| compound | space group | system | functional | remark | result |
|---|---|---|---|---|---|
| aqueous cleavage of the Ti-N bond of Ti(OH)3-NHTi(OH)3 (a cluster model of the oxidised surface of a nitride of Ti) by oxalic acid | - | 3 additional explicit waters, etchant concentration 1 mol/L, via initial coordination of the entering group to the metal | ωB97M-V/SMD//B3LYP-D4 | this method missed its lab check; includes the metal's uptake of water; the metal may hold too few waters; forms with a further bridge, which can be much lower, were left out | electronic energy of the product complex relative to the isolated reactants -242.2 kJ/mol |
| amorphous oxide of In and Zn in the atomic ratio 1:3 | - | O atom (bonded to 1 In and 3 Zn; 2.53 Å from the defect) at interstitial H (charge -1; as H on metal; nearest metals Zn at 1.6 Å, Zn at 1.7 Å, Zn at 2.0 Å, Zn at 2.6 Å and Zn at 3.4 Å) | r²SCAN | such values missed their lab check; a learned potential made the glass; usually not the lowest form at this charge | oxygen-17 quadrupolar coupling C_Q -0.77 MHz; quadrupolar asymmetry 0.88 |
| a Ge vacancy near the interface of SiO2 on Si0.5Ge0.5(001) strained to Si | - | 6.4 Å into the Si0.5Ge0.5 from interface 1, at a site bonded to 2 Ge + 2 Si, Fermi level at the VBM of Si0.5Ge0.5, against Ge | HISS | one site in one model; the defect moves or rebonds away from this site; not checked against measurements | ΔH_f (q = -4) 8.08 eV |
| Zn at the Σ5 (310)[001] symmetric tilt grain boundary in fcc Ir | - | substituting for Ir, 4.28 solute atoms per nm² | r2SCAN + Landauer transport | this method missed its lab check on pure metals' clean boundaries; the solute changed the boundary's structure; may not be converged | segregation-induced change in GB specific resistance -0.060 fΩ m²; specific resistance (resistance × area) 0.730 fΩ m²; average reflection probability R 59.8 %; Landauer conductance per unit area 0.8203 ×10¹⁵ S/m² |
| hydroxylated monoclinic HfO2 (001) facet with 7.6 μ-OH groups per nm² | - | O atom (in C5HF6O2; bonded to C, and to Hf of the surface) of reacted hexafluoroacetylacetone (enol) (split into C5HF6O2 (on Hf) and H (on O)), surface coverage 0.95 nm⁻² | HSE06 ΔSCF on r2SCAN+rVV10 geometries | not checked against measurements; other products may be lower | shift in O 1s binding energy from O bonded to C in gaseous Hhfac -1.94 eV |
| a-InGaZnO4 terminated by OH at an areal density of 6.9 nm⁻² | - | band of the O-H stretch of hydrogen-bonded OH bonded to Ga and In (one mode per cell) at the reacting site before the step O-H* + WF6 → O-WF5* + HF, simulation cell of 1.2 nm² | GGA-PBEsol | not checked against measurements; one small patch, and a learned potential made the glass; rough, from few k-points | IR intensity per cell summed over both in-plane directions 2200 km/mol |
| aluminum nitride AlN | - | complex of silicon substituting for aluminum and boron substituting for aluminum, charge 0, spin 1/2, about C1 symmetry, nucleus: Si with 4 N at 1.69 to 1.80 Å, part of the defect, 3.78 Å from the atom with the most spin | PBEsol on HSE06 geometries | - | spin density integrated over the atom's Voronoi cell 0.002 electrons |
| 3R-MoS2 | R3m | H on S's site, on the 3a site with 3 Mo neighbours at a mean 2.40 Å | DD-RSH-CAM | this method missed its lab check on levels | classical barrier height E_b for radiationless electron capture at defect charge 0 1.20 eV |
| gas-phase dissociative electron attachment e⁻ + Ti(C5Me5)H3 → Ti(C5Me5)H2⁻ + H | - | - | PBE0-D3(BJ)//ωB97X-D3(BJ) | not checked against measurements | minimum energy thermochemically required for the reaction at 0 K 1.54 eV |
| CF2 on the fully C–H terminated 4H-SiC(000-1) surface | - | molecular adsorbate, areal density 1.02 nm⁻² | r2SCAN+rVV10 | at best metastable, as a reacted form is lower in r2SCAN+rVV10 | net Bader charge of the adsorbate -0.03 e; E_vac(after adsorption) − E_vac(before adsorption) 0.07 eV |
| hydroxylated monoclinic ZrO2(-111), with 4.5 bridging OH per nm² | - | surface Zr atom (bonded to 6 O, and to N of the adsorbate; 1.5 Å below the adsorbate-free surface's top heavy atom) beside intact adsorbed SiH(NMe2)3, coverage 0.75 per nm² | r2SCAN ΔSCF on r2SCAN+rVV10 geometries | its lab check passed, but had no case like this; its calibration, in a metal, may not carry over; a bond of the surface opens; less sure for a transition metal in a compound | BE(Zr 3d5/2) relative to E_vac of the surface prior to adsorption (single-line experimental calibration) 185.92 eV |
| wurtzite-phase ZnO (0001) layer between two grounded Hf (0001) contacts | - | 8 cation monolayers, hcp Hf strained to match the film in-plane, single-domain | r2SCAN+rVV10 | the same calculation in HSE06 missed its lab check; an interface reacted; sensitive to the k-mesh; a band edge is near the Fermi level in r2SCAN+rVV10, so carriers may spill into the film | n-type SBH (polarization away from the interface) -0.16 eV; conduction-band offset from the electrode Fermi level (P toward the interface) 0.06 eV; hole barrier height for polarization directed away from the interface 1.34 eV; hole Schottky barrier height with polarization pointing toward the interface 1.12 eV |